{"compound": "monoclinic Sc3InN4", "space_group": "P2_1/m, no. 11", "method": "DFT (r2SCAN)", "shortest center-to-vertex distance in the In coordination polyhedron [angstrom]": 2.312, "distance from In to its farthest first-shell neighbor [angstrom]": 2.339}
{"compound": "trigonal Tl4Ga4S3Se5", "space_group": "P3m1, no. 156", "system": "(0001) biaxial strain, ε = -1%", "method": "PBE+D3(BJ)", "remark": "doubtful: the gap is so narrow that the bands may be inverted", "electron band mass [mₑ]": 0.05}
{"compound": "kesterite Cu2ZnSnSe4", "space_group": "I-4, no. 82", "system": "(100) biaxial strain, ε = +2%", "method": "DFT (PBEsol)", "strain energy [meV per atom]": 3.642, "mean in-plane stress σ∥ (positive = tensile) [GPa]": 1.330}
{"compound": "cubic Rb2KAsF6", "space_group": "Fm-3m, no. 225", "system": "shear strain of +2.25% between the [001] and [110] directions", "method": "DFT (r2SCAN)", "remark": "doubtful", "reciprocal of the direction-averaged inverse hole effective mass [mₑ]": 2.039}
{"compound": "orthorhombic SnGeO4", "space_group": "Cmmm, no. 65", "method": "WC", "calculated band-gap energy [eV]": 0.5}
{"compound": "cubic Nb6CoCu", "space_group": "Pm-3, no. 200", "system": "+1.6% uniaxial deformation along [001]", "method": "DFT (r2SCAN)", "density [g/cm^3]": 8.556, "average nearest-neighbor distance ⟨dNN⟩ [angstrom]": 2.592, "shortest center-to-vertex distance in the Nb coordination polyhedron [angstrom]": 2.494, "distance from Nb to its farthest first-shell neighbor [angstrom]": 3.139, "average transverse strain [%]": -0.339}
{"compound": "monoclinic SnGe2O6", "space_group": "C2, no. 5", "method": "rigid-ion Morse (force field)", "bulk modulus B0 [GPa]": 10}
{"compound": "monoclinic K8GaNbO8", "space_group": "C2/m, no. 12", "method": "DFT (PBE)", "unit cell dimension a [angstrom]": 12.21, "b-axis length [angstrom]": 5.149, "unit cell dimension c [angstrom]": 12.07, "density [g/cm^3]": 2.643, "average nearest-neighbor distance ⟨dNN⟩ [angstrom]": 2.244, "cell angle beta (conventional cell) [°]": 91.64}
{"compound": "tetragonal ThPt2Ge2", "space_group": "P4/nmm, no. 129", "system": "(001) biaxial strain, ε = -1%", "method": "r2SCAN+D3(BJ)", "remark": "doubtful", "strain energy [meV per atom]": 1.991}
{"compound": "trigonal GeSi4C4Sn", "space_group": "P3m1, no. 156", "method": "rev-vdW-DF2", "unit cell dimension a [angstrom]": 3.092, "unit cell dimension c [angstrom]": 16.20, "density [g/cm^3]": 4.355, "average nearest-neighbor distance ⟨dNN⟩ [angstrom]": 1.986, "shortest center-to-vertex distance in the Ge coordination polyhedron [angstrom]": 2.501, "distance from Ge to its farthest first-shell neighbor [angstrom]": 2.501}
{"compound": "wurtzite InP", "space_group": "P63mc", "method": "DFT (r2SCAN)", "lowest zone-center optical phonon frequency (negative if imaginary) [1/cm]": 53.88}
{"compound": "hexagonal WMo7N8", "space_group": "P-6m2, no. 187", "system": "-1% uniaxial deformation along [1-100]", "method": "MACE-MPA-0 (machine-learned potential)", "cell volume per atom [Å³ per atom]": 10}
{"compound": "monoclinic H4MnO2BrCl", "space_group": "Cm, no. 8", "method": "DFT (PBE)", "shortest center-to-vertex distance in the O coordination polyhedron [angstrom]": 0.992, "distance from O to its farthest first-shell neighbor [angstrom]": 0.996}
{"compound": "rhombohedral ZnTlScO4", "space_group": "R3m, no. 160", "method": "DFT (r2SCAN)", "calculated band-gap energy [eV]": 1.3}
{"compound": "rhombohedral PbBi2SnO6", "space_group": "R3, no. 146", "system": "(10-10) biaxial strain, ε = +2%", "method": "RPBE", "remark": "doubtful: the k-points may have missed a band edge, or a crossing of bands", "electron band mass [mₑ]": 0.77}
{"compound": "PbSi5Ge6", "space_group": "P3m1", "system": "-1.5% uniaxial strain along [0001]", "method": "AM05", "calculated band-gap energy [eV]": 0.0}